DFT results

* barium lead hafnium oxide Ba2Pb4HfO8 (space group I4/mmm), external pressure of 3 GPa: DFT-HSE06 computed smallest direct gap 1.761 eV